We ran HSE06 ΔSCF on r²SCAN geometries on an O atom (of a hydroxyl; neighbours Zn at 1.91 Å (which has 3 O), Ga at 1.95 Å (4 O); H at 0.972 Å; 0.97 Å from the defect) at interstitial H (charge +1; as a hydroxyl; nearest metals Zn at 2.4 Å, Ga at 2.5 Å, Zn at 2.7 Å, Zn at 3.3 Å and Zn at 3.3 Å) in InGaZnO₄ in a low-density amorphous state at 4.75 g/cm³ (remark: a learned potential made the glass; includes a lasting rearrangement of the glass; without the cell's charged background, about 0.2 eV higher per unit of positive charge) and found that its core-level O 1s binding-energy shift (relative to its element's mean in the defect-free film) is 2.20 eV.